First-principles data

| Compound | Case | Theory | Remark | Result |
|---|---|---|---|---|
| hydroxylated monoclinic ZrO2 (-111) facet with 4.5 μ-OH groups per nm² | Cl atom (bonded to Si) of intact adsorbed SiCl4, areal coverage of 0.75 per square nanometer | r2SCAN ΔSCF on r2SCAN+rVV10 geometries | its lab check passed, but had no case like this; partly dissociated, with a bond stretched by over 18%; a bond of the surface opens | Cl 2p3/2 binding energy (referenced to the vacuum level of the adsorbate-free surface, calibrated to one measured line) 203.24 eV |
| reaction Rh(C2H4)2(acac)* → Rh(CH3C(O)CHC(CH2)O)(C2H4)2* + H* on Rh(211) precovered with 11.2 H per nm² | 1.78 nm² cell, acac: acetylacetonate | harmonic transition-state theory on optB88-vdW//rev-vdW-DF2 | the same calculation in rev-vdW-DF2 missed its lab check on clean surfaces' barriers; may be too fast, as any rise to the separated fragments isn't counted | 200 °C forward rate constant, log10(k/s⁻¹) 8.8; 300 °C forward rate constant, log10(k/s⁻¹) 9.4; 400 °C forward rate constant, log10(k/s⁻¹) 9.9 |